Task: estimate the harmonic transition-state theory on r2SCAN+rVV10//rev-vdW-DF2 result for N2H4* → 2 NH2* on Ir(100) (remark: the same calculation in rev-vdW-DF2 missed its lab check on barriers).
Answer: log10 of the rate constant of the forward reaction in s⁻¹ at 200 °C 10.2, log10 of the rate constant of the forward reaction in s⁻¹ at 300 °C 10.8, log10 of the rate constant of the forward reaction in s⁻¹ at 400 °C 11.2, log10 kb (s⁻¹ per site, unit coverages) at 300 °C -9.3 and log10 of the reactive sticking coefficient at 300 °C 0.0

Task: estimate the r2SCAN+rVV10 result for a surface Mo atom (bonded to 10 Mo, and to N of the adsorbate; 0.1 Å above the adsorbate-free surface's top heavy atom) beside intact adsorbed SiH3(NEt2) on uncovered (110) face of molybdenum (areal coverage of 0.89 per square nanometer) (remark: at best metastable, as a reacted form is lower).
Answer: length of the shortest molybdenum–molybdenum bond 2.68 angstrom, longest Mo–Mo bond length 3.21 angstrom and substrate–adsorbate bond distance d(Mo–N) 2.33 angstrom

Q: What does hybrid DFT (HSE06) give for oxygen vacancy with incorporated nitrogen near the interface of amorphous HfO2 on amorphous SiO2, model 2 (0.3 Å from interface 1 on the amorphous HfO2 side) (remark: one site in one model; the passivant doesn't stay bonded at the defect; its depth differs with its charge)?
A: The M_tot (spin) for charge state +5 is 0.00 μB, the shortest interatomic distance from the N atom to a bonded neighbour, O, charge state +5 is 1.091 angstrom and the IAO atomic charge of N for the defect in charge state +5 is 0.35 e.

Task: estimate the PBEsol on r2SCAN+rVV10 geometries result for the Ruddlesden–Popper (RP) compound Ca5Hf4O13 (zero-stress Cmc2_1 structure, axes as in the ideal tetragonal RP cell, a ≤ b) (remark: this method missed its lab check).
Answer: optical dielectric constant along the a axis 4.33, bb component of the electronic dielectric tensor 4.33 and high-frequency dielectric constant along c 4.25

Task: estimate the r2SCAN ΔSCF on r2SCAN+rVV10 geometries result for a C atom (bonded to 3 H and C; one of 2 alike) of intact adsorbed acetylacetone (enol) on bare, unpassivated (111) Cu2O (areal coverage of 0.81 per square nanometer) (remark: not checked against measurements; another termination may be more stable; the surface is metastable, as it has a lower form; includes a rearrangement of the slab).
Answer: C 1s core-level shift relative to C bonded to 3 H and C in gas-phase Hacac, averaged over 2 such atoms -0.53 eV, initial-state part of the C 1s shift (relative to C bonded to 3 H and C in gaseous Hacac, a mean over 2 such atoms) 1.09 eV and final-state (screening) part of the C 1s shift (relative to C bonded to 3 H and C in gaseous Hacac, a mean over 2 such atoms) -1.62 eV

Q: What does DFT-PBEsol give for the band of the rock of CH3 bonded to Si (mixed with the antisymmetric Si-C stretch of CH3 bonded to Si; the 3rd highest in wavenumber of 3 such; 2 modes per cell) at the reacting site before the step O-SiMe3* + AlMe2(OiPr) → O-AlMe(OiPr)* + SiMe4 (earlier: SiMe3(NMe2) binds at O-H and loses NMe2 as HNMe2) on hydroxylated α-cristobalite SiO2(101) (single silanols, 4.9 OH/nm²) (cell area 1.6 nm²) (remark: such values missed their lab check in r2SCAN+rVV10)?
A: The harmonic band position averaged over modes with intensities as weights is 661 cm⁻¹.

Q: What does r2SCAN+rVV10 give for the reaction Si2H6(g) → SiH3* + SiH3* (dissociative adsorption) at two atoms of one trimer (bare As and bare As) on clean GaAs(111)B-(2×2) surface (1.66 nm² surface cell) (remark: this method missed its lab check on barriers)?
A: The transition-state energy relative to the adsorbed state is 1.93 eV, the transition-state energy relative to the separated reactants is 1.54 eV, the backward reaction barrier is 1.93 eV and the effective energy barrier (largest climb from any state to any later state on the path) is 1.93 eV.

Q: What does optB86b-vdW give for a bilayer of α-In2Se3-type In2Te3 (fourfold side up) on α-In2Se3-type In2Te3 (fourfold side down) midway between AbBcA BaCcB and AbBcA CbAaC stacking (stacking notation starts at the bottom, capitals mark anions) (remark: not checked against measurements; a layer's own planes slip at some shifts, so it may keep its form only by symmetry; sensitive to the choice of valence shells)?
A: The vdW gap d_vdW (atomic plane to atomic plane) is 3.158 angstrom.

Q: What does DFT (r2SCAN) give for polar o-phase (Pca21) ZrO2 containing uncompensated O vacancies at a site concentration of 1.56% (biaxially strained (-2%) (111) film, Zr32O63 cell, single-domain reversal with the polar and non-polar spacer layers swapping roles) (remark: not checked against measurements)?
A: The ferroelectric switching barrier is 29.6 meV per formula unit, the energy offset of the reversed-polarization state from the starting state, without dopant migration is 7.6 meV per formula unit and the spontaneous polarization Ps (half the switched charge along c) is 56.3 μC/cm².

Q: What does PBEsol ΔSCF on r2SCAN+rVV10 geometries give for an N atom (in C6H18N3Ti; bonded to 2 C and Ti, and to Si of the surface; one of 2 alike) of reacted Ti(NMe2)4 (split into C6H18N3Ti (on N and Si) and C2H6N (on Si)) on clean β-Si3N4(0001) slab (areal coverage of 0.67 per square nanometer) (remark: not checked against measurements; the surface is metastable, as it has a lower form; other products may be lower)?
A: The N 1s core-level shift with respect to N bound to 2 C and Ti in gaseous Ti(NMe2)4 is 1.62 eV.

Q: What does DFT (r2SCAN) give for a regular Si-O bond near the interface of SiO2-covered Si0.75Ge0.25(001) strained to the Si lattice constant (0.6 Å into the Si0.75Ge0.25 from interface 1, total charge 0, reaction: Si-O + HF → Si-F + H-O) (remark: one path at one site in one model; not checked against measurements)?
A: The Ea (forward) is 1.04 eV, the activation energy for the reverse reaction, Ea,r is 0.36 eV and the energy of the final state relative to the initial state is 0.68 eV.

Q: What does hybrid DFT (HSE06) give for interstitial H near the interface of Hf0.5Zr0.5O2/SiO2 on Si(001) (3.1 Å into the amorphous Hf0.5Zr0.5O2 from interface 2, the first interface of SiO2 with Hf0.5Zr0.5O2, bonded to 1 O at charge +1, bonded to 2 Hf + 1 Zr at charge -1) (remark: one site in one model; the H stays a proton, with its electrons on the stack's own atoms)?
A: The M_tot (spin) for charge state 0 is 1 μB, the shortest interatomic distance from the H atom to a bonded neighbour, O, charge state 0 is 0.972 angstrom, the IAO atomic charge of H for the defect in charge state 0 is 0.37 e and the Hirshfeld spin on the main spin-bearing atom, Zr, q = 0 is 0.42 μB.

Task: estimate the ωB97M-V/C-PCM//B3LYP-D4 result for HF-mediated Sn–O bond scission in the SnO model cluster Sn(OH)-OSnOH in water (3 added explicit waters, c(etchant) = 1 mol/L, via initial addition of the new group to the metal) (remark: this method missed its lab check; the change with temperature is unreliable; rough, as its top isn't a saddle; the metal has fewer neighbors than in many solids, so may react far more easily than its film; the metal may hold too few waters; ωB97M-V's barriers on metals are below measured ones; forms with a further bridge, which can be much lower, were left out).
Answer: log10 of the pseudo-first-order Eyring rate constant per bond in s⁻¹ at 80 °C and 1 mol/L etchant 7.9

Q: What does r2SCAN+rVV10 give for a (111) superlattice of rock-salt MgO and CaO (3 and 1 cation planes in turn, stress-free, space group R-3m) (remark: not checked against measurements)?
A: The effective co-ordination number of calcium is 6, the Δr_max(Ca) from the ideal site is 0.00 angstrom and the Δr_max(O) from the ideal site is 0.20 angstrom.

Q: What does HSE06 on r2SCAN geometries give for an extra Ti atom in organosilicate glass (SiCOH) with two methyl groups to three Si (charge +1, mean over cells) (remark: not checked against measurements; the glass is a bond-switching model; an electronic state is unsure; a lower path may be missing)?
A: The migration barrier over 10 Å from the lowest-energy site is 2.56 eV.

Q: What does DFT (r2SCAN) give for an O atom (bonded to 4 Zn; to 1 Ga and 3 Zn without the defect; 3.96 Å from the defect) at interstitial H (charge -1; as a hydroxyl; nearest metals Ga at 2.3 Å, Ga at 2.5 Å, Ga at 2.5 Å, Zn at 3.0 Å and Zn at 3.5 Å) in amorphous Ga-Zn-O with Ga:Zn = 1:2 (remark: such values missed their lab check; a learned potential made the glass; metals trap two of the electrons, and in HSE06 such forms are almost never as stable as charge +1)?
A: The ¹⁷O QCC (C_Q) is -0.84 MHz and the asymmetry parameter of the nuclear quadrupole interaction is 0.80.